formula & symmetry & system & functional & average electron effective mass [m_0] \\
\hline
ordered Cd$_{2}$MnS$_{1.5}$Se$_{1.5}$ & P3m1 & in the unit cell of Cd$_{4}$Zn$_{2}$S$_{3}$Se$_{3}$ & DFT-r2SCAN & 0.13 \\
ordered BiSbS$_{1.5}$Te$_{1.5}$ & Cm & -1% biaxial strain parallel to (010) & PBE+D3(BJ) & 0.17 \\
AlSiGeTaO$_{8}$ & I$\bar{4}$m2 & - & DFT-r2SCAN & 1.10 \\
AlBNAs & P$\bar{6}$m2 & - & r2SCAN+D3(BJ) & 0.19 \\